Simulation summary

We ran rev-vdW-DF2 on HCOOH(ads) → COOH(ads) + H(ads) on Mo(321) at a Cl precoverage of 7.2 nm⁻² (A = 1.11 nm²) (remark: the barrier may be too high, as the path starts above the reactants' lowest state) and found that its breaking C-H bond distance at the TS is 1.29 Å, its magnitude of the imaginary frequency at the transition state in the rigid-slab approximation is 80 cm^-1, its net charge on the adsorbate at the saddle point (Bader partitioning) is -0.71 e and its ZPE correction to E_a,fwd is -0.07 eV.